{"formula": "TaRu2Al3", "sg": "P4mm", "xc": "DFT (PBEsol)", "volume [Å³ per atom]": 14.3}
{"formula": "CaGa₄O₇", "sg": "C2/c", "xc": "DFT (PBEsol)", "mean electronic relative permittivity": 3.424, "long-wavelength refractive index (mean over directions)": 1.850}